First-principles data

DFT-PBE predicts that W substituting for V in HfVO4 in Pmn21 (1 in 4) has a ΔE_sub of 0.59 eV.